formula, symmetry, case, method, remark, result
gas-phase reaction MoH(NMe2)3 → Mo(NMe2)2 + HNMe2, -, -, CCSD(T)//PBE0-D3(BJ), not checked against measurements; a ground state's spin is unsure, ΔH_rxn at 298 K 174.8 kJ/mol
"peroxide O-O dimer (self-trapped holes, defect charge +2) in amorphous In-Zn-O (1:5 In:Zn)", -, averaged over VBM sites, HISS, "a learned potential made the glass; not checked against measurements, and a related check on crystals missed", charge-state transition level (2+/0) under the CBM 1.85 eV; charge-state transition level (2+/0) referenced to the VBM 1.08 eV
β-Si3N4, -, manganese in an interstitial position (Mn_i), DD-RSH-CAM, a lower state may be missing; less sure for a partly filled d or f shell; the carriers may be the host's own; a charge may not be stable; this method missed its lab check, charge-state transition level (2-/3-) referenced to the VBM 6.03 eV; charge-state transition level (2-/3-) under the CBM 0.85 eV
gas-phase reaction Ir(acac)(chd) + H2 → IrH(chd) + Hacac, -, "acac: acetylacetonato, chd: 1,3-cyclohexadiene", PBE0-D3(BJ)//ωB97M-V, not checked against measurements; the saddle lies below the separated products; oxidative addition wasn't searched, "HTS − ΣH(separated reactants) at 298 K, one step 99.2 kJ/mol"
bare Pt(111) surface, -, "one impact of a neutral 6.8 eV Xe atom, 45° off-normal incidence, aimed along a line 0.44 Å from one top-layer Pt atom and 1.89 Å from another, substrate temperature 0 K, depths relative to the highest substrate atom, negative above it", r2SCAN molecular dynamics, "one trajectory, not a mean", potential energy change ΔV at 130.1 fs along the trajectory 2.82 eV; potential energy change ΔV at 136.1 fs along the trajectory 2.75 eV; potential energy change ΔV at 194.8 fs along the trajectory 1.90 eV; potential energy change ΔV at 222.9 fs along the trajectory 1.87 eV; potential energy change ΔV at 251 fs along the trajectory 2.00 eV; potential energy change ΔV at 307.3 fs along the trajectory 1.34 eV
deprotonation of [GaCl3(H2O)] to [GaCl3(OH)]⁻ and H⁺ in aqueous solution, -, -, LC-ωPBE-D3(BJ)/SMD//B3LYP-D4 with no outer waters and a literature proton hydration energy, the same calculation in ωB97M-V/SMD missed its lab check; the method's mean absolute error on like measurements is 4.1 log units, pKa (25 °C) -1.4
nitrogen substituting for oxygen in amorphous indium gallium zinc oxide (In:Ga:Zn = 2:1:1), -, mean across sites, DD-PBE0, "a learned potential made the glass; not checked against measurements, and a related check on crystals missed; a single hole may be bound too weakly", donor ionization energy (1+/0) 1.09 eV; charge-state transition level (0/1-) under the CBM 1.18 eV; charge-state transition level (1+/0) referenced to the VBM 2.10 eV; acceptor ionization energy (0/1-) 2.00 eV
hexagonal Ru, P63/mmc, "aluminum diffusion via vacancies, substitutional on the Ru site, paired with V_Ru", DFT (r2SCAN), this method missed its lab check on differences between solutes, "Ea for diffusion, equilibrium cv 4.71 eV; Q at fixed vacancy concentration 1.89 eV"
α-quartz SiO2, P3221, "C on Si's site, charge -1, spin 1/2, about C1 symmetry", hybrid DFT (HSE06), this charge is never the stable one, total net spin on carbon atoms 0.67 electrons; total net spin on oxygen atoms 0.30 electrons; total net spin on silicon atoms 0.03 electrons
H-covered Si(001)-2×1, -, "reaction GeCl4(g) + H* → GeCl3* + HCl(g) (exchange with a surface group; the two bonds swap partners) at a surface Si atom, 2.36 nm² cell", transition-state theory on ωB97M-V//r2SCAN+rVV10 with a CCSD(T) cluster correction, not checked against measurements, "lg(r/s⁻¹) per free surface site, gas → TS, 1 Torr, 400 °C -8.8; lg(r/s⁻¹) per free surface site, gas → TS, 1 Torr, 600 °C -6.1; lg(r/s⁻¹) per free surface site, gas → TS, 1 Torr, 800 °C -4.3; lg(r/s⁻¹) per free surface site, gas → TS, 1 Torr, 1000 °C -3.1; log10 k (s⁻¹) for barrier crossing from the adsorbed state, 400 °C -0.5; log10 k (s⁻¹) for barrier crossing from the adsorbed state, 600 °C 2.7"
amorphous In-Ga-Zn oxide (In:Ga:Zn = 1:1:2), -, "In atom (bonded to 6 O; 3.88 Å from the defect) at an O vacancy holding one H (charge -1; as H on metal; the missing O was bonded to 3 In and 1 Zn; nearest metals Zn at 1.9 Å, In at 2.2 Å, In at 2.6 Å, In at 3.1 Å and Zn at 3.7 Å)", DFT (r2SCAN), "not checked against measurements; a learned potential made the glass; metals trap two of the electrons, and in HSE06 such forms are almost never as stable as charge +1; includes a lasting rearrangement of the glass; without the cell's charged background, about 0.2 eV higher per unit of positive charge; with the core hole its sign may differ", "In 1s XPS binding energy shift (initial-state approximation) referenced to the mean of all In sites in the defect-free film 0.15 eV; In 1s binding energy shift in the initial-state approximation, relative to the same atom without the defect 0.18 eV"
reactant complex of the gas-phase reaction HfCp2Cl2 + B(OH)(OSiH3)2 → Hf(OB(OSiH3)2)CpCl2 + CpH, -, singlet; second reactant: a molecular model of boron's hydroxyl; surface modeled: silica, r2SCAN-D4//ωB97X-D3(BJ), not checked against measurements, enthalpy relative to the separated reactants at 298 K -29.4 kJ/mol